CH2CHCH2 adlayer on the Pt(111) surface, 1.29 nm² cell
functional: rev-vdW-DF2
remark: a forced packing, past saturation
work function of the adsorbate-covered surface at 7.0 per nm²: 4.23 eV
layer-averaged Bader charge of the adsorbates at a surface density of 7.0 nm⁻²: -0.06 e

an adlayer of NO on W(110), 1.14 nm² cell
functional: rev-vdW-DF2
remark: at best metastable in rev-vdW-DF2
work function of the adsorbate-covered surface at 0.9 per nm²: 5.21 eV
layer-averaged Bader charge of the adsorbates at a surface density of 0.9 nm⁻²: -1.40 e
work function of the adsorbate-covered surface at 3.5 per nm²: 5.67 eV
layer-averaged Bader charge of the adsorbates at a surface density of 3.5 nm⁻²: -1.40 e
work function of the adsorbate-covered surface at 5.3 per nm²: 5.91 eV
layer-averaged Bader charge of the adsorbates at a surface density of 5.3 nm⁻²: -1.34 e